At the DFT-PBEsol level, NbFeGe(010) surface in No. 62 (7.6 Å thick) shows a net spin moment of 0.42 μB per atom.

At the DFT-HSE06 level, Ta2Mn(001) surface in No. 139 (4.8 Å thick) shows a net spin moment of 0.24 μB per atom.